Computed values

compound, symmetry, method, modulus of elasticity in shear [GPa], modulus of elasticity in tension [GPa]
K₂GeH₂, "P-1, triclinic", DFT-r2SCAN, 3, 9
Sc₂ZrMo₂C₅, "R3m, rhombohedral", DFT-r2SCAN, 129, 328
VSiB, "Cmcm, orthorhombic", DFT-PBEsol, 199, 467
Mg3Se2S, P63/mmc, r2SCAN+rVV10, 45, 111